- the aqueous conversion of [Zr(OH)2(H2O)6]²⁺ (dodecahedral, singlet) to [Zr(OH)2(H2O)5]²⁺ (pentagonal bipyramidal, singlet), balanced by liquid water: r2SCAN-D4/SMD//B3LYP-D4 with no outer waters (remark: not checked against measurements) ΔG⦵ at 25 °C -5.9 kJ/mol
- aqueous conversion of [CeF5(H2O)2]⁻ (pentagonal bipyramidal, singlet) to [CeF5(H2O)]⁻ (octahedral, singlet), stoichiometry completed with H₂O(l): ωB97M-V/SMD//B3LYP-D4 with 12 explicit outer waters and a learned potential's vibrations (remark: not checked against measurements; unsure by about 10 kJ/mol) ΔG⦵ at 25 °C 17.0 kJ/mol
- aqueous conversion of [Co(CH5N)(H2O)5]²⁺ (octahedral, quartet, ligand bound by 1 amine N) to [Co(CH5N)(H2O)4]²⁺ (trigonal bipyramidal, quartet, ligand bound by 1 amine N), balanced by liquid water; ligand, in any protonation state: methylamine: LC-ωPBE-D3(BJ)/SMD//B3LYP-D4 with no outer waters (remark: not checked against measurements) ΔG⦵ at 25 °C 16.4 kJ/mol
- the aqueous conversion of [Bi(HO2)(OH)(H2O)3]⁺ (roughly square pyramidal, singlet, ligand bound by 1 O, protonated at O) to [Bi(HO2)(OH)(H2O)2]⁺ (seesaw, singlet, ligand bound by 1 O, protonated at O), balanced by liquid water; ligand, in any protonation state: peroxide: r2SCAN-D4/SMD//B3LYP-D4 with no outer waters (remark: not checked against measurements) ΔG⦵ at 25 °C -4.9 kJ/mol
- aqueous conversion of [ZrCl(OH)(H2O)6]²⁺ (dodecahedral, singlet) to [ZrCl(OH)(H2O)4]²⁺ (octahedral, singlet), stoichiometry completed with H₂O(l): LC-ωPBE-D3(BJ)/SMD//B3LYP-D4 with no outer waters (remark: not checked against measurements) ΔG⦵ at 25 °C -3.2 kJ/mol
- aqueous conversion of [Ta(O2)2(OH)(H2O)3] (distorted dodecahedral, singlet, ligand bound by 4 O) to [Ta(O2)2(OH)(H2O)2] (pentagonal bipyramidal, singlet, ligand bound by 4 O), balanced by liquid water; ligand, in any protonation state: peroxide: LC-ωPBE-D3(BJ)/SMD//B3LYP-D4 with no outer waters (remark: not checked against measurements) ΔG⦵ at 25 °C -4.5 kJ/mol
- aqueous conversion of [Cu(C2H7NO)2(H2O)2]²⁺ (octahedral, doublet, ligand bound by 2 alcohol OH and 2 amine N, protonated at coordinated alcohol O ×2) to [Cu(C2H7NO)2(H2O)3]²⁺ (octahedral, doublet, ligand bound by 1 alcohol OH and 2 amine N, protonated at alcohol O and coordinated alcohol O), balanced by liquid water; ligand, in any protonation state: ethanolamine: ωB97M-V/SMD//B3LYP-D4 with no outer waters (remark: not checked against measurements) ΔG⦵ at 25 °C 14.9 kJ/mol
- the aqueous conversion of [MoO2(C2H4NO2)(OH)(H2O)] (distorted octahedral, singlet, ligand bound by 1 O on N and 1 carbonyl O, protonated at amide N) to [MoO2(C2H4NO2)(OH)] (square pyramidal, singlet, ligand bound by 1 O on N and 1 carbonyl O, protonated at amide N), balanced by liquid water; ligand, in any protonation state: acetohydroxamate: ωB97M-V/SMD//B3LYP-D4 with no outer waters (remark: not checked against measurements) ΔG⦵ at 25 °C 0.8 kJ/mol
- aqueous conversion of [Cr(C2H6O7P2)(H2O)4]⁺ (octahedral, quartet, ligand bound by 2 phosphoryl O, protonated at alcohol O and phosphoryl O ×2) to [Cr(C2H6O7P2)(H2O)5]⁺ (octahedral, quartet, ligand bound by 1 phosphoryl O, protonated at alcohol O and phosphoryl O ×2), balanced by liquid water; ligand, in any protonation state: 1-hydroxyethane-1,1-diphosphonate: r2SCAN-D4/SMD//B3LYP-D4 with no outer waters (remark: not checked against measurements) ΔG⦵ at 25 °C 33.4 kJ/mol
- aqueous conversion of [In(C8H5O4)(OH)(H2O)4]⁺ (octahedral, singlet, ligand bound by 1 carboxyl O, protonated at carboxyl O) to [In(C8H5O4)(OH)(H2O)3]⁺ (octahedral, singlet, ligand bound by 2 carboxyl O, protonated at carboxyl O), balanced by liquid water; ligand, in any protonation state: phthalate: r2SCAN-D4/SMD//B3LYP-D4 with no outer waters (remark: not checked against measurements) ΔG⦵ at 25 °C 1.0 kJ/mol
- aqueous conversion of [VO(C2H3O2)(OH)2(H2O)] (distorted octahedral, singlet, ligand bound by 2 carboxyl O) to [VO2(C2H3O2)(H2O)] (trigonal bipyramidal, singlet, ligand bound by 2 carboxyl O), balanced by liquid water; ligand, in any protonation state: acetate: PBE0-D3(BJ)/SMD//B3LYP-D4 with no outer waters (remark: not checked against measurements) ΔG⦵ at 25 °C 1.2 kJ/mol
- aqueous conversion of [Ag(C6H5N3)(H2O)3]⁺ (roughly tetrahedral, singlet, ligand bound by 1 ring N, protonated at ring N) to [Ag(C6H5N3)(H2O)2]⁺ (T-shaped, singlet, ligand bound by 1 ring N, protonated at ring N), balanced by liquid water; ligand, in any protonation state: benzotriazole: PBE0-D3(BJ)/SMD//B3LYP-D4 with no outer waters (remark: not checked against measurements; a structure keeps a stray imaginary mode) ΔG⦵ at 25 °C -23.3 kJ/mol
- aqueous conversion of [ReO3(OH)(H2O)] (distorted trigonal bipyramidal, singlet) to [ReO3(OH)] (tetrahedral, singlet), stoichiometry completed with H₂O(l): PBE0-D3(BJ)/SMD//B3LYP-D4 with no outer waters (remark: not checked against measurements) ΔG⦵ at 25 °C -14.0 kJ/mol
- aqueous conversion of [SiF4(OH)]⁻ (trigonal bipyramidal, singlet) to [SiF4(OH)(H2O)]⁻ (octahedral, singlet), stoichiometry completed with H₂O(l): LC-ωPBE-D3(BJ)/SMD//B3LYP-D4 with no outer waters (remark: not checked against measurements) ΔG⦵ at 25 °C 32.6 kJ/mol
- aqueous conversion of [Pb(C2H6O7P2)(H2O)3] (roughly square pyramidal, singlet, ligand bound by 2 phosphoryl O, protonated at alcohol O and phosphoryl O ×2) to [Pb(C2H6O7P2)(H2O)] (trigonal pyramidal, singlet, ligand bound by 2 phosphoryl O, protonated at alcohol O and phosphoryl O ×2), balanced by liquid water; ligand, in any protonation state: 1-hydroxyethane-1,1-diphosphonate: PBE0-D3(BJ)/SMD//B3LYP-D4 with no outer waters (remark: not checked against measurements) ΔG⦵ at 25 °C -10.3 kJ/mol
- aqueous conversion of [Ti(C6H7O7)(OH)(H2O)3]²⁺ (distorted octahedral, singlet, ligand bound by 1 alcohol O and 1 carboxyl O, protonated at carboxyl O ×3) to [Ti(C6H7O7)(OH)(H2O)4]²⁺ (octahedral, singlet, ligand bound by 1 alcohol O, protonated at carboxyl O ×3), balanced by liquid water; ligand, in any protonation state: citrate: r2SCAN-D4/SMD//B3LYP-D4 with no outer waters (remark: not checked against measurements) ΔG⦵ at 25 °C 32.7 kJ/mol